Calculated properties

formula	system	functional	remark	binding energy E_b of the gallium 2p3/2 level with respect to the vacuum level of the surface without adsorbates (calibrated to one measured line) [eV]
hydroxylated β-Ga2O3(010), with 5.8 terminal OH and 5.8 bridging OH per nm²	surface Ga atom (bonded to 5 O, and to Br of the adsorbate; 1.7 Å below the adsorbate-free surface's top heavy atom) beside reacted HBr (split into Br (on Ga) and H (on O)), coverage 0.73 per nm²	HSE06 ΔSCF on r2SCAN+rVV10 geometries	its lab check passed, but had no case like this; its calibration, in a metal, may not carry over; other products may be lower	1122.66